Simulation summary

Within rev-vdW-DF2, Mo((CH3)3CN)2Cl2 adsorbed on Mo(110) precovered with 6.8 Cl per nm² (slab area 1.75 × 10⁻¹⁴ cm² per cell) (remark: this method missed its lab check on clean surfaces; a ligand has nearly left the adsorbed molecule; an adsorbed state may be short-lived; it may split as it lands) is found to have a change in adsorption energy relative to the clean surface (positive = weaker binding) of 3.56 eV.
the H<sub>3</sub>PO<sub>4</sub>-facilitated rupture of the Si–N linkage Si(NH<sub>2</sub>)<sub>2</sub>-NH by H2O in a cyclic Si(NH<sub>2</sub>)<sub>2</sub>NH(SiH<sub>2</sub>NH) cluster model of silicon nitride under aqueous conditions (1 M etchant, 3 more waters treated explicitly, associative channel) was studied in ωB97M-V/SMD//B3LYP-D4 (remark: this method missed its lab check), where its ΔG<sub>IM4</sub> relative to the sum of the isolated reactants (adduct, T = 25 °C) equals -71.2 kJ mol⁻¹, its Gibbs free energy change ΔG from the free reactants to the 6th intermediate (adduct) at 25 °C equals -85.0 kJ mol⁻¹ and its G<sub>rel</sub> of the 6th TS (Si–N bond scission, T = 25 °C, zero at separated reactants) equals -83.0 kJ mol⁻¹.